Simulation summary

| formula | space group | system | functional | remark | result |
|---|---|---|---|---|---|
| AlN(0001), with three F for every four top Al atoms | - | surface F atom (bonded to Al; 0.3 Å below the adsorbate-free surface's top heavy atom) beside intact adsorbed CO, coverage 1.00 per nm² | r2SCAN on r2SCAN+rVV10 geometries | the slab has an unscreened polarization field; a bond of the surface opens | initial-state Bader charge of F (no core hole) -0.86 e; Bader charge of F with the core hole (hole charge included) -0.04 e |
| a-InZnO (In:Zn = 1:2) | - | In atom (bonded to 5 O; 3.67 Å from the defect) at interstitial H (charge +1; as a hydroxyl; nearest metals Zn at 2.2 Å, In at 2.5 Å, In at 2.7 Å, Zn at 2.8 Å and Zn at 2.9 Å) | LAK on r2SCAN geometries | such values missed their lab check, which had only other elements; a learned potential made the glass | ¹¹⁵In nuclear quadrupole coupling constant (C_Q) -168 MHz |
| monoclinic hafnium dioxide | P2$_1$/c | hafnium–oxygen divacancy, O site in a shell of 3 Hf, mean radius 2.08 Å, charge states -2 and -3 with net moments of 0 μB and 1 μB respectively, the -2 state being metastable | HSE06 | the host also self-traps holes; such values missed their lab check | emission FWHM at 0 K for hole capture in charge state -3 0.51 eV |
| C on O's site with added H near the interface of amorphous Al2O3 on amorphous InGa3Zn2O8 | - | 5.9 Å into the amorphous InGa3Zn2O8 from interface 1 | TASK | one site in one model; a metastable level in HSE06; the glass itself may hold the carrier; the same calculation in HSE06 missed its lab check | Fermi level above the amorphous InGa$_3$Zn$_2$O$_8$ VBM at which charge states +2 and +1 have equal formation energy 1.76 eV |
| SiH2Cl adsorbed on Ru/Si-terminated CsCl-type RuSi(110) precovered with 16.5 Ru per nm² | - | 0.97 nm² cell | rev-vdW-DF2 | the program warned about an electronic state; an adsorbed state may be short-lived | net Bader charge of the adsorbate 0.17 e; adsorbate-induced work function change -0.20 eV; highest harmonic vibrational frequency of the adsorbate 2121 1/cm |
| Ni(CH$_2$CHCH$_2$)$_2$* dissociation to Ni(CH$_2$CHCH$_2$)(CH$_2$CHCH)* and H* on the Al/Ni-terminated NiAl(110) surface with 22.4 preadsorbed Ni atoms per nm² | - | 0.94 nm² surface supercell | rev-vdW-DF2 | this method missed its lab check on clean surfaces' barriers; the surface itself rearranges | E$_a$,app (from the gas-phase reactant) -2.46 eV |
| zinc-blende SiGe | - | defect pair of boron at the germanium position and oxygen at an interstitial site, an ordered alloy, charge -1, Cs symmetry, local vibrational mode: the 2nd highest of 11 | RPBE at r2SCAN's lattice | - | harmonic mode frequency ω (64-site supercell, Brillouin zone sampled at one point) 742 1/cm |
| MgCl2(10-14) | - | reaction Mg* + 2 Cl* + 2 CH3SH(g) → Mg vacancy + Mg(SCH3)2(g) + 2 HCl(g) at a top Mg atom (originally bonded to 5 Cl), 1.56 nm² cell | ωB97M-V//r2SCAN+rVV10 | r2SCAN+rVV10 missed its lab check on which materials etch | overall reaction energy per atom removed 5.22 eV |
| SiH4 adsorbed on Mo(321) precovered with 3.0 (CH3)3CN per nm² | - | 1.67 nm² cell | rev-vdW-DF2 | the layer rearranges into a higher form than its reference, and a lower one may exist; an adsorbed state may be short-lived; it may split as it lands; the layer has a lower arrangement that the search missed; the search may have missed a lower arrangement of the layer | net Bader charge of the adsorbate -0.73 e; adsorbate-induced work function change 0.07 eV; highest harmonic vibrational frequency of the adsorbate 2102 1/cm |
| Y,W co-doped antipolar orthorhombic Pbca ZrO$_2$ with 12.5% Y and 6.25% W on the cation sites | - | zero stress, one Zr$_{26}$Y$_4$W$_2$O$_{64}$ special quasirandom structure (SQS) | r2SCAN+rVV10 | not checked against measurements | shortest lattice parameter of the pseudocubic cell 5.061 Å; length of the middle pseudocubic axis 5.108 Å; longest pseudocubic lattice constant 5.278 Å |
| aqueous cleavage of the Si-H bond of Si(OSiH3)(SiH3)2-H (a cluster model of silicon's native oxide) by HF with H3O⁺ | - | microsolvated by 3 additional H2O, c(preassociated etchant) = 1 mol/L, associative path | LC-ωPBE-D3(BJ)/SMD//B3LYP-D4 | this method missed its lab check | Gibbs free energy of the product complex relative to the separated reactants at 25 °C -55.5 kJ/mol |
| surface-fluorinated bixbyite In$_2$O$_3$(111) (F coverage: 3.4 atoms/nm²) | - | ligand transfer F* + GaCl3 → Cl* + GaFCl2, which hands Cl to a top In atom (originally bonded to 3 O and 3 F), surface unit cell of 1.78 nm² | r2SCAN+rVV10 | not checked against measurements | energy of the lowest-energy bound state located relative to the separated reactants -2.55 eV; reaction energy from the most strongly bound state found to the separated products 2.51 eV |